Computed values

Calculations on a (010) slab of NbWSi₄ in P2₁/m (9.1 Å film) with LDA (VWN) (remark: doubtful: it includes the strain energy of another functional's geometry) yield a surface energy σ of 2.4 J m⁻².
With PET-MAD-S 1.6 (machine-learned potential), we obtain for a (010) slab of TiPdSi₂ in Pmn2₁ (11.4 Å film) a surface energy σ of 1.0 J m⁻².